DFT results

At the HSE06 hybrid DFT level, substitutional hafnium (Hf_In) with additional hydrogen near the a-HfO2/a-In2O3 heterointerface (3.0 Å into the amorphous In2O3 from interface 1) (remark: one site in one model; shallow levels aren't counted; includes a wider rearrangement of the stack) shows an equilibrium charge state for E_F = E_VBM of a-In2O3 of 4 e and a stable charge state at the CBM of amorphous In2O3 of 2 e.